SCAN+rVV10 run on Nb2ZrN3 (R32, rhombohedral) (remark: doubtful: it includes the strain energy of another functional's geometry) finished: formation enthalpy = -1.6 eV atom⁻¹
MS-PBEl run on Al4PAs3 (R3m) finished: formation enthalpy = -0.6 eV atom⁻¹
WC run on BiLaRbKSe4 (P2/m, monoclinic) (remark: doubtful: it includes the strain energy of another functional's geometry) finished: formation enthalpy = -1.3 eV atom⁻¹
hybrid DFT (HSE06) run on Cu2CaBaP2 (P-3m1, trigonal) finished: formation enthalpy = -0.9 eV atom⁻¹
DFT-PBEsol run on HgLi2GeS2Se2 (C2, monoclinic) finished: formation enthalpy = -0.7 eV atom⁻¹
DFT-PBEsol run on AuCaSrP (F-43m, cubic) finished: formation enthalpy = -0.9 eV atom⁻¹
DFT (LDA) run on BaMoO4 (I41/amd) finished: formation enthalpy = -2.8 eV atom⁻¹ [experimental value: BaMoO4 (I41/a): formation enthalpy -1545.6 kJ/mol (precipitated)]
TM run on ScTlS2 (P63/mmc, hexagonal) finished: formation enthalpy = -1.5 eV atom⁻¹